{"formula": "RuPd2NiGe2", "sg": "P-4m2", "case": "+1% uniaxial strain along [001]", "xc": "r2SCAN meta-GGA", "N(E) within ~0.2 eV of EF [states/eV per atom]": 0.739, "energy difference ΔE with respect to the unstrained lattice [meV atom⁻¹]": 0.723, "uniaxial stress (+ tensile, − compressive) [GPa]": 1.454}
{"formula": "Al2 Ti1", "sg": "Pmmn", "xc": "optPBE-vdW", "N(E) within ~0.2 eV of EF [states/eV per atom]": 0.696}